First-principles data

HfWTi2O8 [Cmmm], neutral O vacancy (next to 2 Ti and 1 W), 24-atom cell by GGA-PBEsol → density of electronic states g(E) within roughly 0.4 eV on either side of the Fermi level 0.444 states/eV per atom
monoclinic Co9AgCu2 [C2/m], Au-for-Cu substitution (Au_Cu), on 1 of 8 sublattice sites by OFR2 → density of electronic states g(E) within roughly 0.4 eV on either side of the Fermi level 1.050 states/eV per atom, spin polarisation in the vicinity of the Fermi level -74.34 %, net spin magnetic moment per cell 63.64 μB, maximum atom-resolved spin moment 1.870 μB
triclinic Sr3PdGa3 [P-1], neutral missing Sr atom (V_Sr) (next to 5 Ga and 3 Pd), supercell of 28 atoms by HSE06 → density of electronic states g(E) within roughly 0.4 eV on either side of the Fermi level 0.579 states/eV per atom
triclinic Y2Nb2C3 [P-1], neutral missing C atom (V_C) (next to 3 Nb and 3 Y), supercell of 35 atoms by HISS → density of electronic states g(E) within roughly 0.4 eV on either side of the Fermi level 0.335 states/eV per atom